{"formula": "zinc-blende indium monophosphide", "case": "interstitial P, charge +3, atom: P with 4 P at 2.36 to 2.38 Å, part of the defect", "xc": "r2SCAN", "ground-state partial charge on phosphorus from Bader analysis [e]": 0.11, "shift in the QTAIM atomic charge of P from its value in the defect-free crystal [e]": 0.93}